Formula; Case; Theory; Remark; Result
amorphous Al2O3 with 7.2 OH per nm²; "F atom (bonded to Hf; one of 3 alike) of intact adsorbed HfF4, coverage 0.90 per nm²"; r2SCAN+rVV10; "one small patch, and a learned potential made the glass; the surface is metastable, as it has a lower form; a bond of the surface opens"; "d(F–Hf) 1.92 Å; Δz above the uppermost heavy atom of the adsorbate-free surface 1.9 Å"
fluorinated monoclinic HfO2(001) surface with 7.6 bridging F atoms per nm²; F atom (bonded to Hf of the surface) of reacted HF (split into F (on Hf) and H (on O)), adsorbate coverage of 0.95 per nm²; r2SCAN+rVV10; "one of several forms of this termination; the surface is metastable, as it has a lower form; other products may be lower"; "F(adsorbate)-Hf(surface) bond distance 1.92 Å; Δz above the uppermost heavy atom of the adsorbate-free surface 0.8 Å"